{"formula": "β-Si3N4(0001) with 6.0 NH2 and 6.0 NH per nm²", "case": "reaction N-H* + Hf(NMe2)4 → N-Hf(NMe2)3* + HNMe2 (first ligand exchange), 1.50 nm² cell", "xc": "r2SCAN+rVV10", "new Hf-N bond length in the product [Å]": 2.12}
{"formula": "hydrogen interstitial defect in amorphous In-Ga-Zn oxide of metal composition In:Ga:Zn = 5:1:6", "xc": "r²SCAN", "remark": "a learned potential made the glass; the activation energy is too high, to judge by measurements", "σEm,LR over samples, from the deepest site, q = +1 [eV]": 0.11}
{"formula": "a free-standing (001) film of 4 cation layers cut from polar orthorhombic (Pca21) ZrO2", "case": "polar axis c, bare, faces named by its polarization as cut", "xc": "r2SCAN+rVV10", "remark": "not checked against measurements; the film left that phase as it relaxed, and what it became depends on the search", "interlayer separation Δz between cation planes 1 and 2 (plane 1 at the positive polar surface) [Å]": 2.671, "interlayer separation Δz between cation planes 2 and 3 (plane 1 at the positive polar surface) [Å]": 2.672, "interlayer separation Δz between cation planes 3 and 4 (plane 1 at the positive polar surface) [Å]": 2.672}
{"formula": "gas-phase dissociative electron attachment e⁻ + Mo(NtBu)2(OH)2 → Mo(NtBu)2(OH) + OH⁻", "xc": "ωB97M-V//ωB97X-D3(BJ)", "remark": "not checked against measurements", "0 K thermochemical limit for the reaction [eV]": 2.58}
{"formula": "reaction 7/2 [AlH(CH3)2]2(g) + TiF4(g) → TiAl2(s) + 4 Al(CH3)2F(g) + AlH2(CH3)(g) + 5 CH4(g)", "xc": "optB88-vdW//rev-vdW-DF2", "remark": "this method missed its lab check, putting depositions too far uphill", "electronic energy change of the reaction, ΔE [eV]": -1.05, "ΔG_rxn (200 °C, each gas at 1 bar) [eV]": -4.38, "ΔG_rxn (300 °C, each gas at 1 bar) [eV]": -5.09, "ΔG_rxn (400 °C, each gas at 1 bar) [eV]": -5.80}
{"formula": "(111) surface of TiN with a full oxygen overlayer where the next nitrogen layer would lie and hydrogen on every third oxygen atom", "case": "Cl atom (bonded to Mo; accepting an H bond from O; one of 3 alike) of intact adsorbed MoCl5, adsorbed at an areal density of 1.08/nm²", "xc": "r2SCAN ΔSCF on r2SCAN+rVV10 geometries", "remark": "its lab check passed, but had no case like this; an idealized termination; may be in another magnetic state; a bond of the surface opens", "Cl 2p3/2 core-level binding energy (CLBE, Fermi-level reference, aligned to one measured peak) [eV]": 197.59}
{"formula": "ZrCuSn", "sg": "Pnma, No. 62", "case": "r²SCAN meta-GGA geometry, axes labelled c, a, b from longest to shortest", "xc": "HSE06 + Boltzmann transport with a constant mean free path", "remark": "not checked against measurements", "orbital MR (B ⊥ I, Bλ = 100 T nm, three-axis average) [%]": 1.3, "orbital MR (B ⊥ I, Bλ = 1000 T nm, three-axis average) [%]": 41, "longitudinal orbital magnetoresistance Δρ/ρ at Bℓ = 100 T nm, averaged over three axes [%]": 0.73, "longitudinal orbital magnetoresistance Δρ/ρ at Bℓ = 1000 T nm, averaged over three axes [%]": 22}
{"formula": "Re substituting for Mo at the Σ9 (114)[1-10] symmetric tilt grain boundary in bcc Mo", "case": "one Re atom per 0.21 nm² of boundary, pulled along its normal at 0 K with the lateral lattice held, 36-site bicrystal 4.5 Å across at its narrowest with boundaries 14 Å apart", "xc": "r²SCAN", "remark": "not checked against measurements; usually a few % past an instability", "theoretical tensile strength (peak normal stress) [GPa]": 31.9}
{"formula": "the reaction CCHOH* → CCHO* + H* on Ir(111)", "xc": "rev-vdW-DF2", "O-H bond length in the transition state (breaking bond) [Å]": 1.35, "TS imaginary mode frequency with a frozen slab (absolute value) [cm^-1]": 1148, "Q_ads^TS (Bader, net) [e]": -0.17, "zero-point energy contribution to the forward activation barrier [eV]": -0.17}
{"formula": "gaseous HfCp2(OMe)2", "case": "name: bis(cyclopentadienyl)dimethoxohafnium", "xc": "ωB97M-V//ωB97X-D3(BJ)", "C 2p component of the MO emptied upon vertical ionization [%]": 78, "O 2p component of the MO emptied upon vertical ionization [%]": 14, "Hf 5d component of the MO emptied upon vertical ionization [%]": 4, "√⟨r²⟩ of the orbital emptied upon vertical ionization [Å]": 2.6}
{"formula": "gas-phase reaction Al(Me-amd)I2 → Al(CH3)I2 + CH3NCNCH3", "case": "Me-amd: N,N'-dimethylacetamidinate", "xc": "PBE0-D3(BJ)", "remark": "a bond opens before this saddle, over an unknown barrier", "transition-state imaginary frequency, given as a positive number [cm^-1]": 420, "breaking C–C bond length in the transition state [Å]": 2.086, "Al-N bond length in the transition state (breaking bond) [Å]": 1.84, "Al-C bond length in the transition state (forming bond) [Å]": 2.074}
{"formula": "one Au adatom on free-standing monolayer 1H-MoS₂ with one Mo replaced by Re", "xc": "r2SCAN+rVV10", "remark": "this method missed its lab check", "binding strength at the deepest site, measured from the isolated atom (positive if bound) [eV]": 1.44, "saddle-point energy for permeation relative to the free atom [eV]": 3.90, "energy at the most stable site relative to bulk Au [eV]": 2.37, "transition-state energy for passing through the sheet, relative to bulk Au [eV]": 7.71, "energy relative to an adatom on the pristine sheet at its deepest site [eV]": -0.40, "transition-state energy for passing through the sheet, relative to an adatom on the pristine sheet [eV]": 4.94}
{"formula": "layered hexagonal GaN alloyed with Y (4.17% of the cation sublattice), flat layers imposed", "case": "fully relaxed, single Ga₄₆Y₂N₄₈ SQS", "xc": "r²SCAN", "remark": "not checked against measurements", "unit-cell edge length a [Å]": 3.332, "lattice constant c [Å]": 4.751}
{"formula": "the gas-phase dissociation Lu(OH)3 → Lu(OH)2 + OH", "xc": "B2GP-PLYP-D3(BJ)//ωB97X-D3(BJ)", "remark": "not checked against measurements", "bond dissociation energy D_0 [eV]": 5.12}
{"formula": "a-Ga-Zn-O (cation ratio Ga:Zn = 1:2)", "case": "O atom (neighbours Ga at 1.87 Å (which has 4 O), Ga at 1.87 Å (4 O), Ga at 1.91 Å (3 O); 3.04 Å from the defect) at an O vacancy holding one H (charge 0; as H on metal; the missing O was bonded to 1 Ga and 3 Zn; nearest metals Ga at 2.0 Å, Zn at 2.0 Å, Zn at 2.3 Å, Zn at 2.6 Å and Ga at 3.5 Å)", "xc": "HSE06 on r2SCAN geometries", "remark": "not checked against measurements; a learned potential made the glass; this form is never the stable one in HSE06", "one-third of the trace of the ¹⁷O hyperfine tensor [MHz]": -91.0, "¹⁷O hyperfine principal value (smallest in magnitude) [MHz]": -82.0, "principal ¹⁷O hyperfine coupling constant of intermediate magnitude [MHz]": -82.0, "¹⁷O hyperfine coupling Azz (largest-magnitude principal value) [MHz]": -109}
{"formula": "baddeleyite-type HfO₂", "case": "Bᵢ center", "xc": "r2SCAN with HSE06 band edges", "remark": "a lower state may be missing; such peaks were too low in GaN", "emission maximum assuming radiative hole capture by a center of charge -1 [eV]": 3.24}
{"formula": "a-SiO₂ slab with 4.1 surface OH per nm²", "case": "reaction O-H* + Ru(cymene)(chd) → O-Ru(chd)(cymene·H)* (Ru(cymene)(chd) = (1,3-cyclohexadiene)(p-cymene)ruthenium) at a full inhibitor layer of acetic acid (bound by AcOH + OH* → C2H3O2* + H2O; 3.4 per nm²), less one molecule per cell,, slab cell with a surface area of 1.45 nm²", "xc": "r2SCAN+rVV10", "remark": "an unconfirmed saddle; one patch of a glass that a learned potential made; the slab has a lower form", "reacting H–C bond distance at the saddle point [Å]": 1.34, "reacting Ru–O bond distance at the saddle point [Å]": 2.25, "reacting O–H bond distance at the saddle point [Å]": 1.29, "reacting Ru–C bond distance at the saddle point [Å]": 3.01}
{"formula": "SiH₂F₂* dissociation to SiHF₂* + H* on Si-terminated RhSi(011), a MnP-type structure indexed with b < a < c", "xc": "harmonic transition-state theory on RPBE//rev-vdW-DF2", "remark": "the barrier may be too low, as DFT didn't follow the whole path", "lg(k_fwd/s⁻¹) at 200 °C": 12.8, "lg(k_fwd/s⁻¹) at 300 °C": 12.8, "lg(k_fwd/s⁻¹) at 400 °C": 12.9, "log10 of the backward rate constant in site⁻¹ s⁻¹ at 300 °C and unit coverages": 5.6, "reactive sticking coefficient at 300 °C (log10)": -4.1}
{"formula": "a-InGaZnO₄ obtained at a quenching rate of 270 K ps⁻¹", "case": "In atom (neighbours O at 2.06, 2.11, 2.20, 2.20, 2.44 and 2.45 Å; nearest metal Zn at 2.98 Å; 2.29 Å from the defect) at an O vacancy (charge +1; the missing O was bonded to 1 In, 1 Ga and 2 Zn; nearest metals Ga at 1.8 Å, Zn at 2.1 Å, In at 2.3 Å, Zn at 2.7 Å and Ga at 3.5 Å)", "xc": "r²SCAN", "remark": "not checked against measurements; a learned potential made the glass; it may ionize in a larger cell; this method's Ga and In couplings were 30 to 70% too small in two measured radicals; the isotropic part lacks core polarization; this form is never the stable one in HSE06", "a_iso(¹¹⁵In) [MHz]": 141, "smallest-magnitude principal value of the ¹¹⁵In hyperfine tensor [MHz]": 134, "middle eigenvalue of the In-115 hyperfine matrix (ordered by magnitude) [MHz]": 135, "¹¹⁵In hyperfine coupling tensor principal component (largest in magnitude) [MHz]": 155}
{"formula": "amorphous In-Ga oxide (In:Ga = 1:2)", "case": "In atom (with a share of the trapped electrons; neighbours O at 2.12, 2.17, 2.26 and 2.37 Å; nearest metal In at 2.77 Å; 2.68 Å from the defect) at interstitial H (charge -1; as a hydroxyl; nearest metals Ga at 2.3 Å, Ga at 2.5 Å, In at 2.7 Å, Ga at 2.9 Å and In at 3.1 Å)", "xc": "LAK on r2SCAN geometries", "remark": "such values missed their lab check, which had only other elements; a learned potential made the glass; metals trap two of the electrons, and in HSE06 such forms are almost never as stable as charge +1", "indium-115 quadrupolar coupling C_Q [MHz]": 267, "electric field gradient asymmetry parameter": 0.57}
{"formula": "H-terminated Si(001)-(2×1)", "case": "reaction SiHCl3(g) + H* → SiHCl2* + HCl(g) (exchange with a surface group; the two bonds swap partners) at a surface Ge atom next to Ge, lateral cell area of 2.36 nm²", "xc": "transition-state theory on rev-vdW-DF2//r2SCAN+rVV10", "remark": "not checked against measurements", "log10 k (s⁻¹) for barrier crossing from the adsorbed state, 800 °C": 5.3}
{"formula": "gas-phase dissociation AlH2(NMe2)⁻ → AlH(NMe2)⁻ + H", "xc": "ωB97M-V//ωB97X-D3(BJ)", "remark": "not checked against measurements; the ion is at best metastable", "0 K dissociation energy [eV]": 2.45}
{"formula": "SiH₄ adsorbed on freestanding graphene", "case": "adsorbed as the whole molecule, 0.77 per square nanometre", "xc": "r2SCAN+rVV10", "Bader net charge on the adsorbed molecule or its fragments [e]": 0.00, "Δφ upon adsorption [eV]": 0.04}
{"formula": "fcc Rh(211) with a flat, clean surface", "case": "primitive surface cell", "xc": "PBEsol + Boltzmann transport", "remark": "the same calculation in r2SCAN missed its lab check", "non-specularity 1 − p of electron scattering (0 if specular)": 0.778, "⟨Δρ·d⟩ per surface, average over current directions, thick film [μΩ cm nm]": 4.62, "(ρ − ρ_bulk)·d per surface of a thick film, current parallel to [01-1] [μΩ cm nm]": 3.95, "(ρ − ρ_bulk)·d per surface of a thick film, current parallel to [1-1-1] [μΩ cm nm]": 5.28, "drift-momentum loss fraction 1 − p on electron scattering, as calculated before relaxation (specular = 0)": 0.766, "Δρ·d per surface, thick-film limit, p = 0 [μΩ cm nm]": 5.93}